{"formula": "monoclinic InGaZnO4", "sg": "P2/m", "case": "defect pair of Mg replacing Zn and interstitial H (Mg_Zn–H_i), Ga and Zn ordered in rows, charge +1, C1 symmetry, local vibrational mode: the 2nd highest of 3, a bend or wag of H across its bond to O", "xc": "HSE06 at r²SCAN's lattice", "harmonic wavenumber [1/cm]": 877}